{"formula": "layered hexagonal ZnO alloyed with Ca (8.33% of the cation sublattice), flat layers imposed", "case": "ε_xx = ε_yy = 0% referred to the wurtzite phase's (0001) plane, one SQS realization, Zn₄₄Ca₄O₄₈", "xc": "r2SCAN+rVV10", "ECN of Zn": 3.2, "mean bond distance of Zn to its bonded neighbours [Å]": 1.885, "ECN of Ca": 4.5, "mean bond distance of Ca to its bonded neighbours [Å]": 2.166, "ECN of O": 3.1, "mean bond distance of O to its bonded neighbours [Å]": 1.894}
{"formula": "lithium-substituted bulk ZnO in the graphite-like hexagonal phase (sheets held planar, 4.17% of cations substituted, compensated by removing 2.08% of the oxygen)", "case": "zero pressure, one Zn₄₆Li₂O₄₇ SQS", "xc": "r2SCAN+rVV10", "ECN of Zn": 4.4, "mean bond distance of Zn to its bonded neighbours [Å]": 2.020, "ECN of Li": 3.8, "mean bond distance of Li to its bonded neighbours [Å]": 2.002, "ECN of O": 4.5, "mean bond distance of O to its bonded neighbours [Å]": 2.020}
{"formula": "zinc blende ZnS with Mg on 50% of the cation sites", "case": "stress-free, one quasi-random Zn24Mg24S48 cell", "xc": "r2SCAN+rVV10", "ECN of Zn": 4.0, "mean bond distance of Zn to its bonded neighbours [Å]": 2.342, "ECN of Mg": 4.0, "mean bond distance of Mg to its bonded neighbours [Å]": 2.430, "ECN of S": 4.0, "mean bond distance of S to its bonded neighbours [Å]": 2.382}
{"formula": "ZB ZnO containing 25% lithium and 25% indium (cation basis)", "case": "zero pressure, one Zn₂₄Li₁₂In₁₂O₄₈ SQS", "xc": "r2SCAN+rVV10", "ECN of Zn": 3.9, "mean bond distance of Zn to its bonded neighbours [Å]": 1.964, "ECN of In": 3.9, "mean bond distance of In to its bonded neighbours [Å]": 2.060, "ECN of Li": 3.8, "mean bond distance of Li to its bonded neighbours [Å]": 1.961}